[LDA] CuSe₂(0001) surface (P6₃/mmc), 9.7 Å thick: mean density of states in a window of roughly ±0.2 eV centred on EF = 1.038 states/eV per atom
[r²SCAN] AuIn₄PdSr₂ (Amm2): mean density of states in a window of roughly ±0.2 eV centred on EF = 0.382 states/eV per atom
[r²SCAN] AgAl₆Cu₂Ni (Cm): mean density of states in a window of roughly ±0.2 eV centred on EF = 0.245 states/eV per atom
[r²SCAN] Ag₂CaSn(100) surface (Pmmn), 12.2 Å thick: mean density of states in a window of roughly ±0.2 eV centred on EF = 0.372 states/eV per atom
[TM] AgAuLa₂Mg₄ (Amm2): mean density of states in a window of roughly ±0.2 eV centred on EF = 0.637 states/eV per atom
[PBEsol] B₂CLu(010) surface (Pbam), 13.5 Å thick: mean density of states in a window of roughly ±0.2 eV centred on EF = 0.243 states/eV per atom
[r²SCAN] Ta2W3Mo4 (P-3m1), (11-20) surface, 8.9 Å film: mean density of states in a window of roughly ±0.2 eV centred on EF = 0.666 states/eV per atom
[r²SCAN] Ti2WSi2 (P4/mbm): mean density of states in a window of roughly ±0.2 eV centred on EF = 0.370 states/eV per atom
[SG4] ordered Sr₀.₅Ca₀.₅CuAs (P3̄m1): mean density of states in a window of roughly ±0.2 eV centred on EF = 0.101 states/eV per atom
[PBEsol] GaPtTi(112̄0) surface (P6₃/mmc), 6.5 Å thick: mean density of states in a window of roughly ±0.2 eV centred on EF = 0.982 states/eV per atom
[PBEsol] Hf3MnN (Cmcm), (110) surface, 6.2 Å film: mean density of states in a window of roughly ±0.2 eV centred on EF = 0.857 states/eV per atom, spin polarisation near the Fermi level = -3.65 %, largest atomic spin magnetic moment = 2.935 Bohr magnetons
[PBEsol] GaMn₃(101̄0) surface (P6₃/mmc), 8.8 Å thick (remark: not the ground state; doubtful): mean density of states in a window of roughly ±0.2 eV centred on EF = 1.108 states/eV per atom, spin polarisation near the Fermi level = -1.08 %, largest atomic spin magnetic moment = 2.508 Bohr magnetons
[r²SCAN] Ag₂S₃Sb (Imm2) (remark: doubtful: the cell's symmetry or starting geometry may have kept it from a lower structure): mean density of states in a window of roughly ±0.2 eV centred on EF = 0.215 states/eV per atom
[HSE06] LaRuNiGa2 (P4/nmm): mean density of states in a window of roughly ±0.2 eV centred on EF = 0.487 states/eV per atom
[OFR2] Mo₂Ti (I4/mmm): mean density of states in a window of roughly ±0.2 eV centred on EF = 0.817 states/eV per atom, average Fermi velocity = 4.666 10⁵ m/s
[HISS] Ag₃Ba₂In₆(101̄0) surface (P6̄2m), 7.4 Å thick (remark: doubtful): mean density of states in a window of roughly ±0.2 eV centred on EF = 0.235 states/eV per atom